compound, case, theory, remark, contribution of the assigned motion to the band [%]
a-SiO2 with 4.1 surface OH sites per nm², "band of the Si-O stretch of O bonded to Mo and Si (the lower in wavenumber of 2 such; one mode per cell) at the reacting site before the step O-H* + (O)2MoCl3* → (O)3MoCl2* + HCl (earlier: MoCl5 binds at O-H and loses Cl as HCl, then the grafted group loses Cl as HCl to another O-H), 1.5 nm² per periodic cell", r2SCAN+rVV10, "one small patch, and a learned potential made the glass; noisy force constants; less sure, as it couples to atoms that were held", 75